| formula | system | functional | remark | switching barrier [meV per 8-atom cell] |
|---|---|---|---|---|
| monolayer NbOBr2 (NbOI2 type) | uniform polarization reversal at fixed lattice | HSE06 on r2SCAN+rVV10 geometries | not checked against measurements; not at this method's own saddle | 35.95 |
| NbOI2-type monolayer NbOI2 | biaxial strain ε = +2%, uniform polarization switching, fixed cell | DFT (LDA) | not checked against measurements | 12.48 |
| monolayer NbOCl2 (NbOI2 type) | biaxial strain ε = +1%, uniform polarization switching, fixed cell | HSE06 on r2SCAN+rVV10 geometries | not checked against measurements; not at this method's own saddle | 76.27 |